D019 NbCo3 | DFT-PBEsol (remark: doubtful: it includes the strain energy of another functional's geometry) | ΔEf: -0.15 eV per atom; vs experiment: NbCo3 (phase not stated): formation enthalpy = -14.1 kcal/mol (298 K)
SnGeO2 (space group P4/nmm), neutral O vacancy (next to 4 Ge), 32-atom cell | HSE06@PBE | computed energy gap between occupied and unoccupied states: 0.716 eV
Hf2TaC3 (space group P-3m1, no. 164), neutral Va_{Hf} center, 24-atom cell, chemical potentials of the pure elements | LAK (remark: doubtful: it includes the strain energy of another functional's geometry) | formation energy E_f: 7.48 eV
Li3N (space group P6/mmm, no. 191), neutral Va_{Li} center (2-fold site), 32 atoms per supercell | DFT-HSE06 | computed widest DOS gap near the Fermi level EF: 0.773 eV | computed energy gap between occupied and unoccupied states: 0.572 eV | largest atomic spin magnetic moment: 0.360 Bohr magnetons; vs experiment: undoped Li3N (P6/mmm): band gap = 2.2 eV (300 K)
NbMoS2Se2 (space group P3m1, no. 156), neutral Va_{Se} center (site 1 of 4), 36-atom cell, chemical potentials of the pure elements | PET-OMAD-S (machine-learned potential) (remark: doubtful: it includes the strain energy of another functional's geometry) | formation energy E_f: 3.14 eV
Ga2AlP2As (space group Cm, no. 8) | DFT-PBEsol | ΔEf: -0.42 eV per atom
rutile SnO2 (space group P42/mnm), neutral F interstitial, 24-atom cell, Sn-rich | DFT-r2SCAN | formation energy E_f: 1.30 eV
Sr2CuAsO6 (space group Fm-3m, no. 225), In_{As} center, 1/4 substitution | DFT-r2SCAN (remark: doubtful) | density of states N(E) averaged over approximately EF ± 0.4 eV: 0.457 states/eV per atom
Cs3BiSbBr9 (space group P3m1, no. 156) | DFT-PBEsol | Γ-point frequency of the computational cell's topmost phonon branch: 200.1 1/cm | enthalpy of mixing ΔH_mix from the P-3m1 end members Cs3Sb2Br9 and Cs3Bi2Br9: -0.094 meV per atom
NiAl (space group Cmmm, no. 65), +1.6% biaxial strain in the (110) plane | DFT-PBEsol | a: 4.006 Å | length of lattice vector b: 4.113 Å | lattice parameter c: 2.909 Å
ordered Ge0.75Si0.25 (space group P3m1, no. 156), neutral Va_{Si} center (site 2 of 2), supercell size: 32 atoms, chemical potential limit: Ge-rich | DFT-PBE | formation energy E_f: 2.20 eV
BP, free-standing 2D crystal | DFT-r2SCAN | ionization potential: 5.29 eV